Simulation summary

| Compound | Case | Functional | Remark | Result |
|---|---|---|---|---|
| amorphous SiO2 with 4.1 OH per nm² | 1-octanethiol adsorbed, 2.90 nm² cell | transition-state theory on r²SCAN+rVV10 | not checked against measurements; one patch of a glass that a learned potential made; the slab has a lower form | Arrhenius desorption activation energy of the intact molecule at 250 °C 0.92 eV; log10(ν_des / s⁻¹) for desorption of the intact molecule at 250 °C 18.4; decadic logarithm of the molecular desorption rate constant in s⁻¹ at 150 °C 7.4; decadic logarithm of the molecular desorption rate constant in s⁻¹ at 250 °C 9.5; decadic logarithm of the molecular desorption rate constant in s⁻¹ at 350 °C 10.9; decadic logarithm of the molecular desorption rate constant in s⁻¹ at 450 °C 11.9 |
| amorphous Al2O3 film surface with an areal OH density of 7.2/nm² | Si3H8 adsorbed, 1.11 nm² supercell | transition-state theory on HSE06-D3(BJ)//r²SCAN+rVV10 | not checked against measurements; includes a surface proton's move; one patch of a glass that a learned potential made; the slab has a lower form | Arrhenius desorption activation energy of the intact molecule at 250 °C 0.89 eV; decadic logarithm of the molecular desorption rate constant in s⁻¹ at 150 °C 6.6; decadic logarithm of the molecular desorption rate constant in s⁻¹ at 250 °C 8.7; decadic logarithm of the molecular desorption rate constant in s⁻¹ at 350 °C 10.1; decadic logarithm of the molecular desorption rate constant in s⁻¹ at 450 °C 11.0 |
| bare Ru(0001) | bis(ethylcyclopentadienyl)ruthenium adsorbed on a full inhibitor layer of pentanenitrile (bound by BuCN → C5H8N* + ½ H2; 2.5 per nm²), less one molecule per cell,, 1.57 nm² cell | transition-state theory on optB88-vdW//r²SCAN+rVV10 | not checked against measurements; with estimated vibrations | Arrhenius desorption activation energy of the intact molecule at 250 °C 1.32 eV; decadic logarithm of the molecular desorption rate constant in s⁻¹ at 150 °C 2.8; decadic logarithm of the molecular desorption rate constant in s⁻¹ at 250 °C 5.8; decadic logarithm of the molecular desorption rate constant in s⁻¹ at 350 °C 7.8 |
| amorphous HfO2 film surface with an areal OH density of 6.7/nm² | HfI4 adsorbed on a full inhibitor layer of bis(dimethylamino)dimethylsilane (bound by SiMe2(NMe2)2 + H* → SiC4H12N* + C2H7N; 1.7 per nm²), 1.19 nm² supercell | transition-state theory on ωB97M-V//r²SCAN+rVV10 | not checked against measurements; one patch of a glass that a learned potential made; with estimated vibrations | Arrhenius desorption activation energy of the intact molecule at 250 °C 0.63 eV; decadic logarithm of the molecular desorption rate constant in s⁻¹ at 150 °C 10.2; decadic logarithm of the molecular desorption rate constant in s⁻¹ at 250 °C 11.7; decadic logarithm of the molecular desorption rate constant in s⁻¹ at 350 °C 12.7 |
| a-Si3N4 surface bearing 4.3 NH2 groups and 4.3 NH groups per nm² | bis(cyclopentadienyl)dimethylhafnium adsorbed on a full inhibitor layer of butanal (bound by butanal → C4H8O*; 0.9 per nm²), 1.16 nm² supercell | transition-state theory on rev-vdW-DF2//r²SCAN+rVV10 | not checked against measurements; one patch of a glass that a learned potential made; the slab has a lower form; with estimated vibrations | Arrhenius desorption activation energy of the intact molecule at 250 °C 0.66 eV; decadic logarithm of the molecular desorption rate constant in s⁻¹ at 150 °C 10.0; decadic logarithm of the molecular desorption rate constant in s⁻¹ at 250 °C 11.5; decadic logarithm of the molecular desorption rate constant in s⁻¹ at 350 °C 12.5 |
| amorphous TiO2 film surface with an areal OH density of 4.1/nm² | bis(tert-butylimido)bis(dimethylamido)molybdenum adsorbed, 1.46 nm² supercell | transition-state theory on optB88-vdW//r²SCAN+rVV10 | not checked against measurements; one patch of a glass that a learned potential made | Arrhenius desorption activation energy of the intact molecule at 250 °C 1.64 eV; decadic logarithm of the molecular desorption rate constant in s⁻¹ at 150 °C 4.9; decadic logarithm of the molecular desorption rate constant in s⁻¹ at 250 °C 8.7; decadic logarithm of the molecular desorption rate constant in s⁻¹ at 350 °C 11.2; decadic logarithm of the molecular desorption rate constant in s⁻¹ at 450 °C 13.0 |
| W (110), bare | HfCl4 adsorbed on a full inhibitor layer of N,N-dimethylaniline (bound by PhNMe2 → C8H10N* + ½ H2; 2.0 per nm²), less one molecule per cell,, 1.48 nm² supercell | transition-state theory on rev-vdW-DF2//r²SCAN+rVV10 | not checked against measurements; with estimated vibrations | Arrhenius desorption activation energy of the intact molecule at 250 °C 3.10 eV; decadic logarithm of the molecular desorption rate constant in s⁻¹ at 150 °C -18.6; decadic logarithm of the molecular desorption rate constant in s⁻¹ at 250 °C -11.5; decadic logarithm of the molecular desorption rate constant in s⁻¹ at 350 °C -6.7 |
| TiN (100), bare | bis(ethylcyclopentadienyl)ruthenium adsorbed on a full inhibitor layer of methanethiol (bound by MeSH → CH3S* + ½ H2; 6.2 per nm²), 1.78 nm² supercell | transition-state theory on rev-vdW-DF2//r²SCAN+rVV10 | not checked against measurements; with estimated vibrations | Arrhenius desorption activation energy of the intact molecule at 250 °C 0.56 eV; decadic logarithm of the molecular desorption rate constant in s⁻¹ at 150 °C 11.5; decadic logarithm of the molecular desorption rate constant in s⁻¹ at 250 °C 12.8 |
| bare Cu(111) | acetylacetone (enol) adsorbed, 0.88 nm² cell | transition-state theory on r²SCAN+rVV10 | - | Arrhenius desorption activation energy of the intact molecule at 250 °C 0.72 eV; log10(ν_des / s⁻¹) for desorption of the intact molecule at 250 °C 16.5; decadic logarithm of the molecular desorption rate constant in s⁻¹ at 150 °C 7.9; decadic logarithm of the molecular desorption rate constant in s⁻¹ at 250 °C 9.5; decadic logarithm of the molecular desorption rate constant in s⁻¹ at 350 °C 10.6; decadic logarithm of the molecular desorption rate constant in s⁻¹ at 450 °C 11.4 |
| Mo (110), bare | tris(tert-butoxy)(hydroxy)silane adsorbed, 1.12 nm² supercell | transition-state theory on rev-vdW-DF2//r²SCAN+rVV10 | this method missed its lab check on desorption; crowded by its periodic images; the adsorbed molecule has a nearly broken bond | Arrhenius desorption activation energy of the intact molecule at 250 °C 1.63 eV; decadic logarithm of the molecular desorption rate constant in s⁻¹ at 150 °C 1.0; decadic logarithm of the molecular desorption rate constant in s⁻¹ at 250 °C 4.8; decadic logarithm of the molecular desorption rate constant in s⁻¹ at 350 °C 7.3; decadic logarithm of the molecular desorption rate constant in s⁻¹ at 450 °C 9.1 |
| amorphous MoO3 with 4.1 OH per nm² (a model of molybdenum's native oxide) | tetrakis(ethylmethylamido)hafnium adsorbed, 1.46 nm² cell | transition-state theory on r²SCAN+rVV10 | not checked against measurements; an electron probably moves on adsorption; one patch of a glass that a learned potential made | Arrhenius desorption activation energy of the intact molecule at 250 °C 2.08 eV; log10(ν_des / s⁻¹) for desorption of the intact molecule at 250 °C 18.9; decadic logarithm of the molecular desorption rate constant in s⁻¹ at 150 °C -6.0; decadic logarithm of the molecular desorption rate constant in s⁻¹ at 250 °C -1.2; decadic logarithm of the molecular desorption rate constant in s⁻¹ at 350 °C 2.0; decadic logarithm of the molecular desorption rate constant in s⁻¹ at 450 °C 4.3 |
| amorphous Ta2O5 film surface with an areal OH density of 4.7/nm² | bis(ethylcyclopentadienyl)ruthenium adsorbed on a full inhibitor layer of aniline (bound by aniline + OH* → C6H6N* + H2O; 3.9 per nm²), less one molecule per cell,, 1.27 nm² supercell | transition-state theory on r²SCAN+rVV10 | not checked against measurements; crowded by its periodic images; one patch of a glass that a learned potential made; the slab has a lower form; with estimated vibrations | Arrhenius desorption activation energy of the intact molecule at 250 °C 0.64 eV; log10(ν_des / s⁻¹) for desorption of the intact molecule at 250 °C 18.2; decadic logarithm of the molecular desorption rate constant in s⁻¹ at 150 °C 10.6; decadic logarithm of the molecular desorption rate constant in s⁻¹ at 250 °C 12.1; decadic logarithm of the molecular desorption rate constant in s⁻¹ at 350 °C 13.1 |